crystal, case, functional, remark, result
"hydroxylated monoclinic HfO2(-111), with 2.3 terminal OH and 2.3 bridging OH per nm²", "F atom (bonded to H, and to Hf of the surface; donating an H bond to O) of intact adsorbed HF, coverage 0.76 per nm²", r2SCAN+rVV10, "at best metastable, as a reacted form is lower", "F–H bond length 0.99 Å; length of the F-Hf bond to the substrate 2.30 Å; r(H···O) as hydrogen-bond donor 1.55 Å; height along the surface normal, measured from the adsorbate-free slab's topmost heavy atom 0.3 Å"
bare C54-TiSi2(001), "F atom (bonded to H, and to Ti of the surface) of intact adsorbed HF, coverage 0.64 per nm²", r2SCAN+rVV10, "the thin slab distorts; the surface is metastable, as it has a lower form", "F–H bond length 0.98 Å; length of the F-Ti bond to the substrate 2.20 Å; height along the surface normal, measured from the adsorbate-free slab's topmost heavy atom 2.2 Å"